With LDA on r2SCAN+rVV10 geometries, we obtain for an MFM capacitor at V = 0 (film: Pca21 HfO2 (001), both electrodes: W (110)) (8 cation planes thick, bcc W strained to fit the film, abrupt single-domain model, polarization counted from cubic fluorite, with 1 O added for each outermost cation at its top interface, at the bottom electrode) (remark: the same calculation in r2SCAN+rVV10 missed its lab check; includes any change in the interface's bonding) a change in the electron barrier on polarization switching (pointing away from the electrode minus toward it) of -0.50 eV.